Simulation summary

[DFT (r2SCAN)] W substituting for Al at the Σ3 (111)[1-10] symmetric tilt grain boundary in CsCl-type RuAl, 3.24 solute atoms per nm² (remark: the solute's site lies off the boundary plane): shortest W–Ru interatomic distance = 2.54 Å, shortest W–Al interatomic distance = 3.01 Å, Bader charge of the W solute = 0.85 e, change in grain boundary normal expansion with respect to the clean boundary = 0.10 Å